When a surface Rh atom (bonded to H and 9 Rh; level with the adsorbate-free surface's top heavy atom; one of 2 alike) beside reacted B2H6 (split into B2H5 (on Rh) and H (on Rh)) on Rh(111) (clean surface) (surface coverage 1.01 nm⁻²) is calculated with r2SCAN+rVV10 (remark: other products may be lower), the internuclear distance of the rhodium-hydrogen bond is 1.84 angstrom, the min. Rh-Rh bond distance is 2.63 angstrom and the d_max(Rh–Rh) is 2.74 angstrom.